Calculated properties

* ThPd2Si2 (I4/mmm), (100) surface, 8.4 Å film: r²SCAN surface formation energy 1.8 J/m2
* marcasite-type nickel diantimonide(001) slab, slab thickness = 7.8 Å: LDA surface formation energy 1.3 J/m2
* tungsten titanium oxide WTiO4 (Cmmm), (010) slab, slab thickness = 13.7 Å: CHGNet 0.3.0 (machine-learned potential) surface formation energy 0.5 J/m2
* GaAl2P2As(010) slab (Imm2), slab thickness = 7.9 Å: MACE-MPA-0 (machine-learned potential) surface formation energy 0.7 J/m2
* Li-Cu compound LiCu3 (I4/mmm), (100) slab, slab thickness = 5.5 Å: PBEsol+D3(BJ) (remark: doubtful: it includes the strain energy of another functional's geometry) surface formation energy 2.0 J/m2
* Al2Ga3NP4(11-20) slab (R3m), slab thickness = 3.7 Å: PET-OMat-S (machine-learned potential) surface formation energy 0.5 J/m2
* La-Ni-Ga compound LaNiGa2 (Cmmm), (100) slab, slab thickness = 6.4 Å: PET-OMat-S (machine-learned potential) surface formation energy 1.0 J/m2
* wurtzite zinc(II) selenide(10-10) slab (P63mc), slab thickness = 13.8 Å: PBE+U (remark: doubtful: it includes the strain energy of another functional's geometry) surface formation energy 0.3 J/m2 [experiment: ZnSe (F-43m): surface energy 0.6 J/m² ((110) face, fracture energy, fracture experiments)]
* rocksalt barium sulphide(110) slab (Fm-3m), slab thickness = 4.4 Å: LDA surface formation energy 0.7 J/m2
* barium germanide BaGe5 (Imma), (110) slab, slab thickness = 4.2 Å: WC (remark: doubtful: it includes the strain energy of another functional's geometry) surface formation energy 0.5 J/m2
* CuAl2 (copper dialuminide) (Cmmm), (010) slab, slab thickness = 17.4 Å: PW91 (remark: doubtful: it includes the strain energy of another functional's geometry) surface formation energy 1.0 J/m2
* VTl2CS(11-20) slab (P-6m2), slab thickness = 6.8 Å: PW91 (remark: doubtful: it includes the strain energy of another functional's geometry) surface formation energy 0.1 J/m2